Calculated properties

We ran r2SCAN+rVV10 on La2 Sb1 (I4/mmm) and found that its maximum magnetic moment on an individual atom is 0.20 μ_B, its μ_0M_s is 0.10 T, its abs(P(EF)) is 12 % and its ferromagnetic stabilization energy relative to the lowest competing magnetic order is 3 meV per magnetic atom.
We ran r2SCAN on Li3TcO4 (Cmmm) and found that its maximum magnetic moment on an individual atom is 0.94 μ_B and its μ_0M_s is 0.00 T.
When Fe1 Ir1 Mn4 (P-1) is calculated with r2SCAN (remark: the magnetic order is undecided), the maximum magnetic moment on an individual atom is 3.61 μ_B, the μ_0M_s is 0.00 T, the abs(P(EF)) is 0.0 % and the ferromagnetic stabilization energy relative to the lowest competing magnetic order is -220.5 meV per magnetic atom.
We ran r2SCAN+U on Ho1 O6 Sr2 W1 (C2/m) (remark: 4f moments left out) and found that its maximum magnetic moment on an individual atom is 0.42 μ_B, its μ_0M_s is 0.00 T and its ferromagnetic stabilization energy relative to the lowest competing magnetic order is -15 meV per magnetic atom.
When Br2 Co2 O1 (I-4m2) is calculated with r2SCAN, the maximum magnetic moment on an individual atom is 2.29 μ_B, the μ_0M_s is 0.00 T and the ferromagnetic stabilization energy relative to the lowest competing magnetic order is -103 meV per magnetic atom.
When Eu2 O7 Sr1 Ti2 (I4/mmm) is calculated with PBE, the maximum magnetic moment on an individual atom is 6.45 μ_B, the μ_0M_s is 1.03 T, the abs(P(EF)) is 85 % and the ferromagnetic stabilization energy relative to the lowest competing magnetic order is 1 meV per magnetic atom.
When kotoite-type manganese orthoborate is calculated with HSE06, the maximum magnetic moment on an individual atom is 4.26 μ_B, the μ_0M_s is 0.00 T and the ferromagnetic stabilization energy relative to the lowest competing magnetic order is -26 meV per magnetic atom.
We ran r2SCAN+rVV10 on Mn1 P1 Ru1 (P4/nmm) and found that its maximum magnetic moment on an individual atom is 3.76 μ_B, its μ_0M_s is 0.00 T, its abs(P(EF)) is 0.0 % and its ferromagnetic stabilization energy relative to the lowest competing magnetic order is -131 meV per magnetic atom.
We ran r2SCAN+U on CuCr2O7 (copper(II) dichromate) (Cmcm) and found that its maximum magnetic moment on an individual atom is 0.66 μ_B, its μ_0M_s is 0.00 T and its ferromagnetic stabilization energy relative to the lowest competing magnetic order is -1 meV per magnetic atom.
When Cs6Fe2O5 (C2/m) is calculated with r2SCAN, the maximum magnetic moment on an individual atom is 3.10 μ_B, the μ_0M_s is 0.00 T and the ferromagnetic stabilization energy relative to the lowest competing magnetic order is -102 meV per magnetic atom.
When Ba2MnPtO6 (P-6m2) is calculated with r2SCAN+U, the maximum magnetic moment on an individual atom is 2.56 μ_B, the μ_0M_s is 0.00 T and the ferromagnetic stabilization energy relative to the lowest competing magnetic order is -46 meV per magnetic atom.
When ScFe2Rh5 (P4/mmm) is calculated with PBE, the maximum magnetic moment on an individual atom is 2.88 μ_B, the μ_0M_s is 0.00 T, the abs(P(EF)) is 0.0 % and the ferromagnetic stabilization energy relative to the lowest competing magnetic order is -103 meV per magnetic atom.
We ran r2SCAN on Ca3 N3 Re1 (P63/m) and found that its maximum magnetic moment on an individual atom is 0.39 μ_B, its μ_0M_s is 0.19 T, its abs(P(EF)) is 94 % and its ferromagnetic stabilization energy relative to the lowest competing magnetic order is 52 meV per magnetic atom.
When Cr1 Cs2 F6 V1 (C2/m) is calculated with r2SCAN+U (remark: the magnetic order is undecided), the maximum magnetic moment on an individual atom is 3.07 μ_B, the μ_0M_s is 0.06 T and the ferromagnetic stabilization energy relative to the lowest competing magnetic order is -78 meV per magnetic atom.
When Na4Fe3O8 (P212121) is calculated with r2SCAN+U, the maximum magnetic moment on an individual atom is 3.35 μ_B, the μ_0M_s is 0.00 T and the ferromagnetic stabilization energy relative to the lowest competing magnetic order is -17 meV per magnetic atom.
When Fe1 Mo1 O4 Zn1 (Imma) is calculated with r2SCAN+U, the maximum magnetic moment on an individual atom is 3.99 μ_B, the μ_0M_s is 0.00 T and the ferromagnetic stabilization energy relative to the lowest competing magnetic order is -137 meV per magnetic atom.
When F4 Fe1 Li2 (Pbam) is calculated with r2SCAN+U (remark: the magnetic order is undecided), the maximum magnetic moment on an individual atom is 3.43 μ_B, the μ_0M_s is 0.62 T and the ferromagnetic stabilization energy relative to the lowest competing magnetic order is 0.0 meV per magnetic atom.
When Fe1 Ni4 P1 (C2/m) is calculated with r2SCAN, the maximum magnetic moment on an individual atom is 3.01 μ_B, the μ_0M_s is 0.84 T, the abs(P(EF)) is 34 % and the ferromagnetic stabilization energy relative to the lowest competing magnetic order is 55 meV per magnetic atom.
When Co1 Li1 N2 Y1 (P21/c) is calculated with r2SCAN, the maximum magnetic moment on an individual atom is 2.02 μ_B, the μ_0M_s is 0.00 T and the ferromagnetic stabilization energy relative to the lowest competing magnetic order is -120 meV per magnetic atom.
When Ni1 Sr1 (P63/mmc) is calculated with r2SCAN, the maximum magnetic moment on an individual atom is 0.47 μ_B, the μ_0M_s is 0.01 T, the abs(P(EF)) is 4 % and the ferromagnetic stabilization energy relative to the lowest competing magnetic order is -11 meV per magnetic atom.
When KCuBr3 (P21/c) is calculated with r2SCAN+rVV10, the maximum magnetic moment on an individual atom is 0.49 μ_B, the μ_0M_s is 0.00 T and the ferromagnetic stabilization energy relative to the lowest competing magnetic order is -11 meV per magnetic atom.
We ran r2SCAN+rVV10 on Bi1 Cu1 O6 Pd2 (Cmmm) and found that its maximum magnetic moment on an individual atom is 0.45 μ_B, its μ_0M_s is 0.05 T, its abs(P(EF)) is 17 % and its ferromagnetic stabilization energy relative to the lowest competing magnetic order is 7 meV per magnetic atom.
We ran r2SCAN on Ba3 Fe2 O6 (I4/mmm) and found that its maximum magnetic moment on an individual atom is 3.57 μ_B, its μ_0M_s is 0.00 T and its ferromagnetic stabilization energy relative to the lowest competing magnetic order is -227 meV per magnetic atom.
We ran r2SCAN on FeCo2Ir2 (R-3m) and found that its maximum magnetic moment on an individual atom is 3.00 μ_B, its μ_0M_s is 0.18 T, its abs(P(EF)) is 27 % and its ferromagnetic stabilization energy relative to the lowest competing magnetic order is -26 meV per magnetic atom.
We ran r2SCAN on Li2 Mg5 Ni3 O10 (P-1) (remark: the magnetic order is undecided) and found that its maximum magnetic moment on an individual atom is 1.28 μ_B, its μ_0M_s is 0.26 T, its abs(P(EF)) is 100 % and its ferromagnetic stabilization energy relative to the lowest competing magnetic order is 0.0 meV per magnetic atom.
When F3 H1 Mn2 (P21) is calculated with r2SCAN+U, the maximum magnetic moment on an individual atom is 4.24 μ_B, the μ_0M_s is 0.00 T and the ferromagnetic stabilization energy relative to the lowest competing magnetic order is -34 meV per magnetic atom.
When Al1 As4 Cs1 Mn4 (I-4m2) is calculated with r2SCAN+rVV10, the maximum magnetic moment on an individual atom is 3.94 μ_B, the μ_0M_s is 0.00 T and the ferromagnetic stabilization energy relative to the lowest competing magnetic order is -434 meV per magnetic atom.
When F4 H1 Na2 (P2/m) is calculated with r2SCAN+rVV10 (remark: the magnetic order is undecided), the maximum magnetic moment on an individual atom is 0.48 μ_B, the μ_0M_s is 0.13 T and the ferromagnetic stabilization energy relative to the lowest competing magnetic order is 0.0 meV per magnetic atom.
When CePtAl4Si2 (P4/mmm) is calculated with r2SCAN, the maximum magnetic moment on an individual atom is 0.99 μ_B and the abs(P(EF)) is 33 %.
When Gd1 N5 Y1 Zr3 (R3m) is calculated with r2SCAN (remark: the magnetic order is undecided), the maximum magnetic moment on an individual atom is 6.90 μ_B, the μ_0M_s is 0.63 T, the abs(P(EF)) is 0.0 % and the ferromagnetic stabilization energy relative to the lowest competing magnetic order is 2 meV per magnetic atom.
When As3 Be2 Cs1 Mn2 (P4mm) is calculated with r2SCAN+rVV10, the maximum magnetic moment on an individual atom is 3.82 μ_B, the μ_0M_s is 0.00 T and the ferromagnetic stabilization energy relative to the lowest competing magnetic order is -447 meV per magnetic atom.
We ran r2SCAN on Zn3MnS4 (I-42m) and found that its maximum magnetic moment on an individual atom is 4.19 μ_B, its μ_0M_s is 0.00 T and its ferromagnetic stabilization energy relative to the lowest competing magnetic order is -6 meV per magnetic atom.